Simulation summary

CHF3 adsorption complex on clean Ni(111), molecular adsorption, coverage 1.20 nm⁻² by r²SCAN+rVV10 → shortest adsorbate-surface F(ads)···Ni(surf) contact (non-bonded) 2.96 Å, largest C-F bond length change, adsorbed minus free molecule -0.006 Å, largest C-H bond length change, adsorbed minus free molecule 0.003 Å